Computed values

[DFT (LDA)] Ga2BiAs (R3m): volume = 26.3 Å³ per atom